Computed values

Q: What does scalar-relativistic Hartree-Fock give for an isolated pair of neutral Au and Hg atoms (lowest electronic state found, spin-unrestricted) (remark: unlike r2SCAN's)?
A: The net number of unpaired spins at a separation of 0.45 Å is 3 and the net number of unpaired spins at a separation of 1.2 Å is 3.

Q: What does scalar-relativistic CCSD(T) give for a single gas-phase pair of neutral Cs and Ta atoms (for the lowest-energy unrestricted determinant found) (remark: unlike r2SCAN's)?
A: The net number of unpaired spins at a separation of 1.3 Å is 0.00 and the net number of unpaired spins at a separation of 2.4 Å is 4.

Q: What does scalar-relativistic CCSD(T) give for a single gas-phase pair of neutral Sc and Br atoms (for the lowest-energy unrestricted determinant found) (remark: unlike r2SCAN's)?
A: The net number of unpaired spins at a separation of 1.2 Å is 2, the net number of unpaired spins at a separation of 1.3 Å is 0.00, the net number of unpaired spins at a separation of 2 Å is 0.00 and the net number of unpaired spins at a separation of 2.2 Å is 0.00.

Q: What does scalar-relativistic r²SCAN give for an isolated pair of neutral F and Pb atoms (lowest electronic state found, spin-unrestricted) (remark: spin-contaminated, so the true ground state's may differ)?
A: The net number of unpaired spins at a separation of 0.35 Å is 1.

Task: estimate the scalar-relativistic PBE0 result for a single gas-phase pair of neutral Cr and Ta atoms (for the lowest-energy unrestricted determinant found) (remark: unlike r2SCAN's).
Answer: net number of unpaired spins at a separation of 0.4 Å 1

Task: estimate the scalar-relativistic r²SCAN result for a single gas-phase pair of neutral Ta and Bi atoms (for the lowest-energy unrestricted determinant found) (remark: spin-contaminated, so the true ground state's may differ).
Answer: net number of unpaired spins at a separation of 1.5 Å 2 and net number of unpaired spins at a separation of 1.6 Å 2

Task: estimate the scalar-relativistic r²SCAN result for the N–N pair (neutral atoms, isolated) (for the lowest-energy unrestricted determinant found).
Answer: net number of unpaired spins at a separation of 0.6 Å 0.00, net number of unpaired spins at a separation of 0.7 Å 0.00, net number of unpaired spins at a separation of 0.8 Å 0.00, net number of unpaired spins at a separation of 0.9 Å 0.00 and net number of unpaired spins at a separation of 1 Å 0.00

Task: estimate the scalar-relativistic LDA result for a single gas-phase pair of neutral Sr and Pd atoms (for the lowest-energy unrestricted determinant found) (remark: unlike r2SCAN's).
Answer: net number of unpaired spins at a separation of 0.45 Å 2, net number of unpaired spins at a separation of 0.6 Å 0.00 and net number of unpaired spins at a separation of 0.7 Å 0.00

Q: What does scalar-relativistic MP2 give for a single gas-phase pair of neutral Cl and Ag atoms (for the lowest-energy unrestricted determinant found) (remark: unlike r2SCAN's)?
A: The net number of unpaired spins at a separation of 0.4 Å is 0.00.

Q: What does scalar-relativistic r²SCAN give for a single gas-phase pair of neutral C and Si atoms (for the lowest-energy unrestricted determinant found)?
A: The net number of unpaired spins at a separation of 0.7 Å is 0.00, the net number of unpaired spins at a separation of 0.8 Å is 0.00, the net number of unpaired spins at a separation of 0.9 Å is 0.00, the net number of unpaired spins at a separation of 1 Å is 0.00, the net number of unpaired spins at a separation of 1.1 Å is 0.00 and the net number of unpaired spins at a separation of 1.4 Å is 2.

Task: estimate the scalar-relativistic Hartree-Fock result for an isolated pair of neutral Mn and Mo atoms (lowest electronic state found, spin-unrestricted) (remark: unlike r2SCAN's).
Answer: net number of unpaired spins at a separation of 0.5 Å 3

Task: estimate the scalar-relativistic r²SCAN result for a single gas-phase pair of neutral H and Ar atoms (for the lowest-energy unrestricted determinant found).
Answer: net number of unpaired spins at a separation of 2 Å 1, net number of unpaired spins at a separation of 2.2 Å 1, net number of unpaired spins at a separation of 2.4 Å 1 and net number of unpaired spins at a separation of 2.6 Å 1

Q: What does scalar-relativistic r²SCAN give for an isolated neutral Ru atom (lowest-energy state found with spin polarization allowed)?
A: The net number of unpaired spins is 4 and the highest occupied orbital energy is -4.29 eV.

Task: estimate the scalar-relativistic r²SCAN result for an isolated pair of neutral Zn and Mo atoms (lowest electronic state found, spin-unrestricted).
Answer: net number of unpaired spins at a separation of 1.3 Å 2, net number of unpaired spins at a separation of 1.4 Å 2, net number of unpaired spins at a separation of 1.5 Å 4, net number of unpaired spins at a separation of 1.6 Å 4, net number of unpaired spins at a separation of 1.8 Å 6 and net number of unpaired spins at a separation of 2 Å 6

Q: What does scalar-relativistic r²SCAN give for a single gas-phase pair of neutral Cu and As atoms (for the lowest-energy unrestricted determinant found)?
A: The net number of unpaired spins at a separation of 1.2 Å is 2, the net number of unpaired spins at a separation of 1.3 Å is 2, the net number of unpaired spins at a separation of 1.4 Å is 2, the net number of unpaired spins at a separation of 1.5 Å is 2, the net number of unpaired spins at a separation of 1.6 Å is 2 and the net number of unpaired spins at a separation of 1.8 Å is 2.

Task: estimate the scalar-relativistic r²SCAN result for an isolated pair of neutral Si and Cu atoms (lowest electronic state found, spin-unrestricted).
Answer: net number of unpaired spins at a separation of 0.5 Å 1, net number of unpaired spins at a separation of 0.6 Å 1, net number of unpaired spins at a separation of 0.7 Å 3, net number of unpaired spins at a separation of 0.8 Å 3, net number of unpaired spins at a separation of 0.9 Å 3 and net number of unpaired spins at a separation of 1 Å 3

Task: estimate the scalar-relativistic r²SCAN result for a single gas-phase pair of neutral Si and Ca atoms (for the lowest-energy unrestricted determinant found).
Answer: net number of unpaired spins at a separation of 0.45 Å 0.00, net number of unpaired spins at a separation of 0.5 Å 0.00, net number of unpaired spins at a separation of 0.6 Å 0.00, net number of unpaired spins at a separation of 0.7 Å 0.00, net number of unpaired spins at a separation of 0.8 Å 4 and net number of unpaired spins at a separation of 0.9 Å 4

Q: What does scalar-relativistic MP2 give for a single gas-phase pair of neutral Ca and Ba atoms (for the lowest-energy unrestricted determinant found) (remark: unlike r2SCAN's)?
A: The net number of unpaired spins at a separation of 1 Å is 2 and the net number of unpaired spins at a separation of 1.4 Å is 2.

Task: estimate the scalar-relativistic r²SCAN result for an isolated pair of neutral S and Ca atoms (lowest electronic state found, spin-unrestricted).
Answer: net number of unpaired spins at a separation of 1.1 Å 2, net number of unpaired spins at a separation of 1.2 Å 0.00, net number of unpaired spins at a separation of 1.3 Å 2, net number of unpaired spins at a separation of 1.4 Å 2, net number of unpaired spins at a separation of 1.5 Å 0.00 and net number of unpaired spins at a separation of 1.6 Å 0.00

Task: estimate the scalar-relativistic r²SCAN result for a single gas-phase pair of neutral N and Ne atoms (for the lowest-energy unrestricted determinant found).
Answer: net number of unpaired spins at a separation of 0.3 Å 3, net number of unpaired spins at a separation of 0.35 Å 3, net number of unpaired spins at a separation of 0.4 Å 3, net number of unpaired spins at a separation of 0.45 Å 3, net number of unpaired spins at a separation of 0.5 Å 3 and net number of unpaired spins at a separation of 0.6 Å 3

Task: estimate the scalar-relativistic ωB97M-V result for a single gas-phase pair of neutral Zn and Zr atoms (for the lowest-energy unrestricted determinant found) (remark: unlike r2SCAN's).
Answer: net number of unpaired spins at a separation of 1.4 Å 2, net number of unpaired spins at a separation of 1.5 Å 0.00 and net number of unpaired spins at a separation of 1.6 Å 0.00

Task: estimate the scalar-relativistic r²SCAN result for an isolated pair of neutral Ir and Pb atoms (lowest electronic state found, spin-unrestricted).
Answer: net number of unpaired spins at a separation of 1.1 Å 1, net number of unpaired spins at a separation of 1.2 Å 1, net number of unpaired spins at a separation of 1.3 Å 1, net number of unpaired spins at a separation of 1.4 Å 1, net number of unpaired spins at a separation of 1.5 Å 1 and net number of unpaired spins at a separation of 1.6 Å 1

Task: estimate the scalar-relativistic ωB97M-V result for an isolated pair of neutral Nb atoms (lowest electronic state found, spin-unrestricted) (remark: unlike r2SCAN's).
Answer: net number of unpaired spins at a separation of 2 Å 2

Task: estimate the scalar-relativistic LDA result for an isolated pair of neutral Ti and Te atoms (lowest electronic state found, spin-unrestricted) (remark: unlike r2SCAN's).
Answer: net number of unpaired spins at a separation of 1.1 Å 0.00, net number of unpaired spins at a separation of 1.3 Å 2 and net number of unpaired spins at a separation of 1.4 Å 2

Task: estimate the scalar-relativistic r²SCAN result for a single gas-phase pair of neutral Si and Hg atoms (for the lowest-energy unrestricted determinant found).
Answer: net number of unpaired spins at a separation of 2 Å 2, net number of unpaired spins at a separation of 2.2 Å 2 and net number of unpaired spins at a separation of 2.4 Å 2

Task: estimate the scalar-relativistic r²SCAN result for an isolated pair of neutral He and O atoms (lowest electronic state found, spin-unrestricted).
Answer: net number of unpaired spins at a separation of 0.6 Å 0.00, net number of unpaired spins at a separation of 0.7 Å 0.00, net number of unpaired spins at a separation of 0.8 Å 0.00, net number of unpaired spins at a separation of 0.9 Å 0.00, net number of unpaired spins at a separation of 1 Å 0.00 and net number of unpaired spins at a separation of 1.1 Å 0.00

Q: What does scalar-relativistic r²SCAN give for a single gas-phase pair of neutral Cl and Zn atoms (for the lowest-energy unrestricted determinant found)?
A: The net number of unpaired spins at a separation of 1.1 Å is 1, the net number of unpaired spins at a separation of 1.2 Å is 1, the net number of unpaired spins at a separation of 1.3 Å is 1, the net number of unpaired spins at a separation of 1.4 Å is 1, the net number of unpaired spins at a separation of 1.5 Å is 1 and the net number of unpaired spins at a separation of 1.6 Å is 1.

Task: estimate the scalar-relativistic ωB97M-V result for a single gas-phase pair of neutral Xe and Ta atoms (for the lowest-energy unrestricted determinant found) (remark: unlike r2SCAN's).
Answer: net number of unpaired spins at a separation of 2.8 Å 3

Q: What does scalar-relativistic r²SCAN give for a single gas-phase pair of neutral Cl and I atoms (for the lowest-energy unrestricted determinant found)?
A: The net number of unpaired spins at a separation of 1.3 Å is 0.00, the net number of unpaired spins at a separation of 1.4 Å is 0.00, the net number of unpaired spins at a separation of 1.5 Å is 0.00, the net number of unpaired spins at a separation of 1.6 Å is 0.00, the net number of unpaired spins at a separation of 1.8 Å is 0.00 and the net number of unpaired spins at a separation of 2 Å is 0.00.

Q: What does scalar-relativistic r²SCAN give for a single gas-phase pair of neutral H and Si atoms (for the lowest-energy unrestricted determinant found)?
A: The net number of unpaired spins at a separation of 0.6 Å is 1, the net number of unpaired spins at a separation of 0.7 Å is 1, the net number of unpaired spins at a separation of 0.8 Å is 1, the net number of unpaired spins at a separation of 0.9 Å is 1, the net number of unpaired spins at a separation of 1 Å is 1 and the net number of unpaired spins at a separation of 1.1 Å is 1.

Task: estimate the scalar-relativistic r²SCAN result for an isolated pair of neutral Ru and I atoms (lowest electronic state found, spin-unrestricted).
Answer: net number of unpaired spins at a separation of 0.35 Å 3, net number of unpaired spins at a separation of 0.4 Å 3, net number of unpaired spins at a separation of 0.45 Å 3, net number of unpaired spins at a separation of 0.6 Å 1, net number of unpaired spins at a separation of 0.7 Å 3 and net number of unpaired spins at a separation of 0.8 Å 1

Task: estimate the scalar-relativistic LDA result for a single gas-phase pair of neutral Si and Rh atoms (for the lowest-energy unrestricted determinant found) (remark: unlike r2SCAN's).
Answer: net number of unpaired spins at a separation of 0.7 Å 1